DFT results

Task: estimate the r²SCAN+rVV10 result for the MgI2 bilayer.
Answer: work of adhesion (Wad) 0.181 J/m2, tangential stiffness 8.3 GPa/nm and gap between the layers' outermost nuclei 3.561 angstrom

Task: estimate the r²SCAN+rVV10 result for Ni (111) [Fm-3m] grown on SrZn2P2 (0001) [P-3m1].
Answer: shortest nearest-neighbour distance across the interface 2.37 angstrom and interface dipole Δ 1.16 eV

Task: estimate the r²SCAN+rVV10 with HSE06 band edges result for a KPrO2 (10-14) [R-3m]/BiVO4 (010) [Pbcn] junction (remark: 4f levels left out).
Answer: Ev(KPrO2) - Ev(BiVO4) 0.99 eV and Ec(KPrO2) - Ec(BiVO4) 2.46 eV

Q: What does r²SCAN+rVV10 give for Ni2Si (100) [Pnma] grown on Cu2CdSiSe4 (010) [Pmn2_1]?
A: The shortest nearest-neighbour distance across the interface is 2.25 angstrom and the interface dipole Δ is -0.12 eV.

Task: estimate the a dielectric-dependent hybrid+SOC result for the BaTi0.75Ge0.25O3/BiGaO3 interface, pseudomorphic on BaTi0.75Ge0.25O3(001).
Answer: Ev(BaTi0.75Ge0.25O3) - Ev(BiGaO3) -1.067 eV, calculated band gap Eg of BaTi0.75Ge0.25O3 3.346 eV and calculated band gap Eg of BiGaO3 2.982 eV

Q: What does r²SCAN+rVV10 give for single-layer MoSSe (S side down) on a Zn (10-10) electrode?
A: The ΔE_vac on adding the sheet is -0.317 eV.

Task: estimate the r²SCAN+rVV10 with HSE06 band edges result for a Ca2Si (011) [Pnma]/Bi4Ge3O12 (110) [I-43d] junction.
Answer: Ev(Ca2Si) - Ev(Bi4Ge3O12) 2.84 eV

Q: What does r²SCAN+rVV10 with HSE06 band edges give for a MgB7 (010) [Imma]/BaTiO3 (11-20) [R3m] junction?
A: The Ev(MgB7) - Ev(BaTiO3) is 2.67 eV and the Ec(MgB7) - Ec(BaTiO3) is 1.16 eV.

Q: What does r²SCAN+rVV10 give for P63/mmc Ti2AlC(0001) on Cm AlGa3N4(010) [wurtzite (11-20)] (remark: this method failed a lab check: work of separation)?
A: The ideal work of separation (W_sep) is 3.72 J/m2.

Task: estimate the r²SCAN+rVV10 with HSE06 band edges result for a MgO (100) [Fm-3m]/Sr4As2O (001) [I4/mmm] junction.
Answer: Ev(MgO) - Ev(Sr4As2O) -3.03 eV and Ec(MgO) - Ec(Sr4As2O) 1.91 eV

Task: estimate the r²SCAN with HSE06 band edges result for Ir2Si in contact with Cd2SeTe (110) (remark: this method failed its lab check).
Answer: Schottky barrier height for electrons 0.03 eV and Schottky barrier height for holes 1.07 eV

Task: estimate the r²SCAN+rVV10 with HSE06 band edges result for the Cu3Au (111)/Al2O3 (11−20) (corundum type) interface.
Answer: Schottky barrier height for electrons 3.43 eV

Q: What does HSE06 give for the interface of Pt(110) on β-Ga2O3(100) (remark: an idealized interface; the same calculation in r2SCAN failed its lab check on Si and Ge)?
A: The electron SBH is 1.14 eV and the SBH for holes is 3.05 eV.

Q: What does r2SCAN give for YAg on AlGaN2(10-10)?
A: The interfacial energy per unit area (γ_int) is -0.30 J/m2.

Q: What does r²SCAN+rVV10 give for P63/mmc NiAs(10-10) on F-43m GaAs(110) (remark: this method failed a lab check: work of separation)?
A: The ideal work of separation (W_sep) is 0.79 J/m2.

Task: estimate the r2SCAN result for a CoMo/a-HfO2 stack (remark: a learned potential made the glass; this method failed a lab check: effective work function on HfO₂).
Answer: gate electrode EWF 4.039 eV

Task: estimate the r²SCAN+rVV10 result for HoRh (111) [Pm-3m] grown on BaHfN2 (001) [P4/nmm] (remark: this method failed a lab check: work of separation).
Answer: ideal work of separation (W_sep) 1.64 J/m2

Q: What does r²SCAN+rVV10 give for CdTe (111)B [F-43m] grown on MoTe2 (0001) [P6_3/mmc]?
A: The ideal work of separation (W_sep) is 0.35 J/m2, the shortest nearest-neighbour distance across the interface is 2.85 angstrom and the interface dipole Δ is 0.46 eV.

Q: What does r²SCAN with HSE06 band edges give for a largely disordered Mg3Ru/a-ZrO2 stack, with 4.5 O/nm² at the interface (remark: a learned potential made the glass; doubtful)?
A: The Schottky barrier height for holes is 4.291 eV.

Task: estimate the r²SCAN with HSE06 band edges result for Hf2Au in contact with β-Ga2O3 (100) (remark: this method failed its lab check).
Answer: Schottky barrier height for electrons -0.02 eV and Schottky barrier height for holes 4.21 eV

Q: What does r²SCAN+rVV10 give for InSe (0001) [R3m] grown on Si (111) [Fd-3m]?
A: The shortest nearest-neighbour distance across the interface is 2.31 angstrom.

Q: What does r2SCAN give for CrB in contact with ZnO (000-1)?
A: The interfacial energy per unit area (γ_int) is 0.56 J/m2.

Task: estimate the r²SCAN+rVV10 result for the Os (0001)/Zr-terminated orthorhombic perovskite-type CaZrO3 (010) interface.
Answer: interface distance d_int 2.15 angstrom

Task: estimate the r²SCAN+rVV10 result for the Au (001)/C40-type NbSi2 (11−21) interface.
Answer: separation work 2.70 J/m2, Wad (capped at 2γ_metal) 2.70 J/m2 and interface distance d_int 1.93 angstrom

Task: estimate the HSE06 result for F as an interstitial at the interface of NiSi(212) on Si(001) (1.69×10¹⁴ per cm²) (remark: another sort of site lies lower; a lone dopant may differ; an idealized interface; the same calculation in r2SCAN failed its lab check).
Answer: electron SBH 0.87 eV and SBH for holes 0.28 eV

Task: estimate the r²SCAN with HSE06 band edges result for PdCoO2 in contact with ZnSe (110) (remark: this method failed a lab check: a barrier's change between two contacts on one III–V crystal; this method failed a lab check: a barrier's change between two nitrides or other such compounds on Si or Ge).
Answer: Schottky barrier height for electrons 1.57 eV and Schottky barrier height for holes 0.72 eV

Task: estimate the r²SCAN+rVV10 result for a Ge (110) [Fd-3m]/SiGe (110) [F-43m] junction (remark: not checked against measurements).
Answer: Ev(Ge) - Ev(SiGe) 0.36 eV and Ec(Ge) - Ec(SiGe) 0.04 eV

Q: What does r2SCAN give for a Cr3Zr/a-HfO2 stack (remark: a learned potential made the glass)?
A: The vacuum WF of the gate electrode with the dielectric removed is 3.490 eV and the unrelaxed W_sep is 3.305 J/m2.

Task: estimate the r²SCAN+rVV10 result for Ca(111) on B-ended ScB2(11−21) (aluminium diboride structure).
Answer: separation work 2.70 J/m2, Wad (capped at 2γ_metal) 1.12 J/m2, equilibrium wetting angle θeq 0 degrees and interface distance d_int 1.68 angstrom

Task: estimate the r²SCAN+rVV10 with HSE06 band edges result for P-4m2 InGaAs2(100) [zincblende (110)] on F-43m GaSb(110) (remark: not checked against measurements).
Answer: Ev(InGaAs2) - Ev(GaSb) -0.52 eV and Ec(InGaAs2) - Ec(GaSb) -0.58 eV

Q: What does r²SCAN+rVV10 with HSE06 band edges give for Ti5Si4 (001) [P4_12_12] on BAs (100) [F-43m] (remark: this method failed a lab check: a barrier's change between two metals on one substrate)?
A: The Schottky barrier height for electrons is 1.28 eV and the Schottky barrier height for holes is 0.47 eV.

Q: What does r2SCAN give for Tb in contact with AlN (10-10)?
A: The interfacial energy per unit area (γ_int) is 0.92 J/m2.